formula; symmetry; theory; result
SrCu5Zn7; Imm2; DFT-r2SCAN; "interband ε2 at 3 eV 8.7; interband ε2 at 5 eV 4.7"
TlAg2RhBr6; R-3; r²SCAN+rVV10; computed Eg^dir (with SOC) 1.39 eV